First-principles data

rev-vdW-DF2 run on Ru(CH2CHCH2)2(cod) adsorbed on Ru(0001) precovered with 1.9 CH2CHCH2 per nm², 1.59 nm² cell, cod: 1,5-cyclooctadiene (remark: this method missed its lab check on clean surfaces; it may split as it lands) finished: change in adsorption energy relative to the clean surface (positive = weaker binding) = 0.19 eV
optB88-vdW//rev-vdW-DF2 run on Mo((CH3)3CN)2Cl2 adsorbed on Mo(110) precovered with 11.4 O per nm², 1.75 nm² cell (remark: the same calculation in rev-vdW-DF2 missed its lab check on clean surfaces; the layer rearranges into a higher form than its reference, and a lower one may exist; it may split as it lands; an adsorbed state may be short-lived; the layer has a lower arrangement that the search missed) finished: change in adsorption energy relative to the clean surface (positive = weaker binding) = 3.52 eV